## TaCoNi2, (100) film, about 7 Å thick, with Mn for the outermost Co
DFT-r2SCAN results
magnetization M: 0.57 μ_B/atom

## (100)-oriented Fe3Ni4Ga surface (I4/mmm, #139), 5.3 Å film
DFT-PBEsol results
magnetization M: 1.28 μ_B/atom

## MgYCo2Cu2 (Imm2, #44)
r2SCAN-L results
magnetization M: 0.27 μ_B/atom

## Nd2CuZn4Ga3 (P-4m2)
DFT-PBEsol results
magnetization M: 0.70 μ_B/atom

## (111)-oriented Fe surface (Fm-3m, #225), 7.9 Å film
DFT-r2SCAN results
remark: doubtful
magnetization M: 2.92 μ_B/atom

## Mn2Ga2Sn (P-3m1)
PBEsol+SOC results
magnetization M: 0.86 μ_B/atom

## (110)-oriented fluorite NpO2 surface, 3.8 Å film
DFT-HSE06 results
magnetization M: 1.00 μ_B/atom

## (11-20)-oriented InCdTiCl6 surface (P312, #149), 13.2 Å film
DFT-PBEsol results
magnetization M: 0.11 μ_B/atom